Simulation summary

gallium phosphide (#216), vacancy-type Frank partial dislocation, Burgers vector 1/3⟨111⟩, line along ⟨110⟩, fault plane (111), core structure: 5/7 ring, with every atom fourfold, dipole array with cores 16 Å apart
functional: dielectric-dependent r²SCAN hybrid on r²SCAN geometries
remark: the same calculation in r2SCAN missed its lab check; the cell has little or no gap, so it may not be converged; an electronic state is unsure; the structures' cores lie at unlike spacings
core energy relative to the lowest-energy core structure in r2SCAN, average of the Ga and P cores: 0.194 eV/Å

indium nitride (#186), threading edge dislocation (TED), Burgers vector 1/3⟨11-20⟩, line along [0001], glide plane (1-100), core structure: 5/7 ring, dipole array with cores 19 Å apart
functional: HSE06 on r²SCAN geometries
remark: the same calculation in r2SCAN missed its lab check; the cell has little or no gap, so it may not be converged; an electronic state is unsure
core energy relative to the lowest-energy core structure in r2SCAN: 0.004 eV/Å